Relaxed structures from a DFT study of these cases, among others:
- the reaction O(surface) + H2S(g) → S(surface) + H2O(g) on initially bare α-quartz SiO2(0001), closed by siloxane bridges, after replacing 0.7 O per nm² by S
- the reaction O(surface) + 1/2 S2(g) → S(surface) + 1/2 O2(g) on initially bare α-quartz SiO2(0001), closed by siloxane bridges, after replacing 0.7 O per nm² by S
- the reaction O(surface) + H2S(g) → S(surface) + H2O(g) on initially bare α-quartz SiO2(0001), closed by siloxane bridges, after replacing 1.4 O per nm² by S
- the reaction O(surface) + 1/2 S2(g) → S(surface) + 1/2 O2(g) on initially bare α-quartz SiO2(0001), closed by siloxane bridges, after replacing 1.4 O per nm² by S
- the reaction O(surface) + H2S(g) → S(surface) + H2O(g) on initially bare α-quartz SiO2(0001), closed by siloxane bridges, after replacing 2.8 O per nm² by S
- the reaction O(surface) + 1/2 S2(g) → S(surface) + 1/2 O2(g) on initially bare α-quartz SiO2(0001), closed by siloxane bridges, after replacing 2.8 O per nm² by S
- the reaction O(surface) + H2S(g) → S(surface) + H2O(g) on initially bare α-quartz SiO2(0001), closed by siloxane bridges, after replacing 3.5 O per nm² by S
- the reaction O(surface) + 1/2 S2(g) → S(surface) + 1/2 O2(g) on initially bare α-quartz SiO2(0001), closed by siloxane bridges, after replacing 3.5 O per nm² by S

They can include metastable forms and reference structures, such as a clean host or a free molecule. Learned potentials proposed many of the starting structures, and made any amorphous part.

The surface at one coverage (H14O67S10Si35), relaxed in r2SCAN+rVV10 with the first 56 atoms held:
126
Lattice="12.8783 0 0 -6.4392 11.153 0 0 0 27" pbc="T T F"
O 4.898 0.035 2
H 0.004 0.703 2.009
O 0.299 1.628 2
H 8.283 2.296 2.009
O 8.578 3.221 2
H 3.683 3.89 2.009
O 3.978 4.815 2
H -0.916 5.483 2.009
O -0.621 6.408 2
H 7.363 7.076 2.009
O 7.658 8.001 2
H 2.764 8.669 2.009
O 3.058 9.595 2
H -1.836 10.263 2.009
H 6.634 0.006 2.192
H 2.035 1.599 2.192
H 10.314 3.192 2.192
H 5.714 4.786 2.192
H 1.115 6.379 2.192
H -3.484 7.972 2.192
H 4.794 9.565 2.192
O 7.541 0.274 2.441
O 2.942 1.867 2.441
O -1.658 3.46 2.441
O 6.621 5.053 2.441
O 2.022 6.647 2.441
O -2.578 8.24 2.441
O 5.701 9.833 2.441
Si 4.106 0.968 3.098
Si -0.493 2.562 3.098
Si 7.786 4.155 3.098
Si 3.187 5.748 3.098
Si -1.413 7.341 3.098
Si 6.866 8.935 3.098
Si 2.267 10.528 3.098
O 9.677 0.513 3.697
O 5.077 2.107 3.697
O 0.478 3.7 3.697
O 8.757 5.293 3.697
O 4.157 6.887 3.697
O -0.442 8.48 3.697
O -5.042 10.073 3.697
O -0.869 1.538 4.291
O 7.41 3.131 4.291
O 2.81 4.724 4.291
O -1.789 6.317 4.291
O 6.49 7.911 4.291
O 1.891 9.504 4.291
O -2.709 11.097 4.291
Si 10.744 0.739 4.89
Si 6.144 2.333 4.89
Si 1.545 3.926 4.89
Si -3.054 5.519 4.89
Si 5.225 7.113 4.89
Si 0.625 8.706 4.89
Si -3.974 10.299 4.89
O 1.967 2.526 5.54
O 10.24 4.088 5.475
O 1.295 7.349 5.499
O -3.56 8.866 5.506
O 4.816 10.489 5.52
O 6.702 0.973 5.56
O 5.746 5.749 5.562
O 5.374 3.22 6.017
O 0.735 4.856 5.959
O 4.441 8.02 6.022
O -0.203 9.581 5.97
O 1.916 0.007 6.134
O 10.181 1.615 6.104
O -3.662 6.358 6.128
Si 1.439 6.16 6.604
Si 4.167 9.499 6.632
Si 0.415 10.924 6.635
Si 10.178 3.088 6.727
Si 5.175 4.69 6.65
Si -3.675 7.846 6.749
Si 1.905 1.488 6.767
S 2.325 10.36 7.333
S 3.258 5.28 7.361
O 7.845 7.974 7.633
O 0.572 1.521 7.679
O 8.842 3.118 7.656
O -1.46 3.444 7.706
O 3.148 1.834 7.753
O -2.457 8.108 7.784
O 6.078 0.206 7.986
O 5.986 4.754 8.037
O 4.799 9.595 8.114
S 0.612 7.155 8.251
Si 7.652 7.626 9.219
Si 0.431 1.155 9.263
Si 8.805 2.846 9.264
Si -1.33 3.441 9.326
Si 3.244 1.901 9.378
Si -2.185 8.275 9.379
Si 6.69 4.817 9.489
O 7.761 6.028 9.46
Si 5.535 9.572 9.549
O 6.648 10.739 9.485
Si -0.886 11.063 9.499
O 8.889 1.281 9.646
O -1.131 9.472 9.648
O 6.185 8.099 9.662
O 4.198 0.695 9.816
O -0.809 2.001 9.835
O 7.427 3.426 9.812
O -0.289 4.577 9.797
O 3.805 3.315 9.911
O 10.062 3.636 9.93
O 1.784 1.631 10.007
Si -0.171 6.173 9.994
O -1.64 6.866 9.972
S 3.211 6.449 10.079
S 1.954 9.333 10.259
S -3.924 8.731 10.449
O 6.595 0.485 10.597
Si 8.194 0.241 10.685
O 5.655 4.953 10.713
Si 4.068 4.654 10.787
O 4.76 9.788 10.949
Si 3.369 9.604 11.771
S 0.411 6.668 11.996
Si 2.535 6.498 12.068
S 9.166 0.334 12.57
S 3.272 4.597 12.749
S 3.411 8.067 13.249
